Calculated properties

GGA-PBEsol gives Mg3BiSb (C2/m) a heat of formation of -0.30 eV atom⁻¹.

GGA-PBEsol predicts that MgCaO2 (R-3m) has a heat of formation of -2.87 eV atom⁻¹.